DFT results

1. CsAg2CeCl6 (R3): MACE-MPA-0 (machine-learned potential) compression modulus 19 GPa
2. Pd6CuAu2Zn3 (Cmmm), at p = 20 GPa: r²SCAN+SOC volume per atom 13.3 Å³ per atom
3. RbAgH3 (I4/mmm): r2SCAN hole effective mass (harmonic mean over directions) 0.350 m₀, modulus of rigidity (Hill average) 10.64 GPa, Young's modulus E in the Hill approximation 26.05 GPa, elastic modulus C11 31.68 GPa, elastic modulus C12 0.55 GPa
4. MgCd4S5 (R3m), (11-20) in-plane biaxial strain of -1.2%: PBEsol volume per atom 24.0 Å³ per atom
5. CaAl2P2 (R-3m): SevenNet-0 (machine-learned potential) compression modulus 75 GPa
6. KTlI2 (R3m), ε_[11-20] = +3%, uniaxial: r2SCAN c lattice constant 25.88 Å, ρ 4.585 g/cm^3, mean nearest-neighbor separation 3.539 Å, minimum first-shell distance around Tl 3.526 Å, maximum distance from Tl to its first-shell neighbors 3.554 Å, mean lateral strain ε_lat -1.060 %
7. InAl3P3Sb (Pmm2), (001) in-plane biaxial strain of +1.5%: HSE06 calculated E_g^dir 1.590 eV, energy relative to the unstrained structure 3.682 meV/atom, average of the two in-plane principal stresses (tension taken as positive) 1.633 GPa
8. BaCdLa2O5 (Immm): PBEsol hole effective mass (harmonic mean over directions) 1.024 m₀